DFT results

Pb5SSe3Te in R3m by DFT-HSE06 → average volume per atom 29.8 Å³/atom
CaRh3SnGe in P-6m2 by DFT-PBEsol → shear modulus (VRH average) 65.02 GPa, polycrystalline Young's modulus (Hill) 168.6 GPa, C11 192.2 GPa, C12 74.69 GPa, C13 118.8 GPa, C33 291.4 GPa
Y3Rh2In in P4/mmm by PET-OMAD-S (machine-learned potential) → C44 40.18 GPa, isotropic Poisson ratio (VRH) 0.335, aggregate compressional wave velocity V_P 4.059 km s⁻¹, transverse wave speed c_T in a polycrystalline solid 2.022 km s⁻¹, elastic-constant Debye temperature T_D 243.0 K
Cu2Ga2STe3 in C2, +1% biaxial strain parallel to (001) by N12 → calculated lowest direct bandgap 0.543 eV
HfScRh2Cu2Si4 in C222 by r²SCAN-L (remark: doubtful: it includes the strain energy of another functional's geometry) → heat of formation -0.62 eV per atom
MgCu6In in P-6m2 by DFT-PBEsol → lowest q = 0 optical phonon frequency ν_opt (minus sign if imaginary) 82.39 cm-1, ab-plane electron-phonon resistivity at room temperature 7.172 μΩ-cm, phonon-limited resistivity along the c axis at room temperature 4.428 μΩ-cm, electron-phonon coupling parameter 0.278, electronic MFP λ_e (T = 300 K) 17.44 nm
GeSi5 in Imm2, uniaxial strain ∥ [001]: +2% by DFT-PBEsol → length of lattice vector a 3.847 Å, unit-cell parameter b 11.53 Å, unit cell dimension c 5.572 Å, crystal density 2.863 g cm⁻³, average nearest-neighbor distance 2.364 Å, shortest bond length from Ge to its first coordination sphere 2.397 Å
Cu2ZnGa2Se5 in Cm by DFT-r2SCAN → heat of formation -0.61 eV per atom
CuNiP in F-43m by DFT-r2SCAN → bulk modulus B 162 GPa
Sc2SbBi in P63/mmc, +1.5% biaxial (0001) strain at constant perpendicular cell length by DFT (LDA) → electronic density of states near the Fermi level (within about 0.2 eV) 0.241 states/eV per atom, E_strain 5.384 meV per atom, mean in-plane stress σ_∥ (positive = tensile) 2.230 GPa
Sr4O2I3Br in Cm by DFT-r2SCAN → crystal density 4.507 g cm⁻³, average nearest-neighbor distance 2.757 Å, length of lattice vector a 14.84 Å, unit-cell parameter b 6.466 Å, unit cell dimension c 7.480 Å, angle β between the conventional lattice vectors a and c 120.1 deg
Fr2AgSbBr2Cl4 in I4/mmm by DFT-HSE06 → calculated lowest direct bandgap 3.074 eV
BaHBrCl in Pm by DFT-PBEsol → static dielectric constant ε_0 8.8
La4Mg3Ga in R-3m, +3% [1-100] uniaxial strain, lateral dimensions fixed by DFT-r2SCAN (remark: without LO-TO splitting) → top zone-centre optical mode 200 cm-1
ScZrSnC in P-6m2 by DFT-HSE06 → calculated E_g 0.00 eV
Sn2ReMoS8 in P3m1 by LDA+SOC → calculated E_g 0.00 eV